1. AlMe2Cl adsorbed on bare Cu(111), coverage 1.14 per nm², intact: r2SCAN+rVV10 shortest Al-Cu bond length between adsorbate and surface 2.63 Å, shortest Cl-Cu bond length between adsorbate and surface 2.39 Å, largest Al-Cl bond length change, adsorbed minus free molecule 0.164 Å, largest Al-C bond length change, adsorbed minus free molecule 0.034 Å